AuKF$_6$ (space group R$\bar{3}$) (element: K) was studied in PBEsol, harmonic, where its PBEsol rms displacement of K along one axis at 298 K equals 0.200 Å.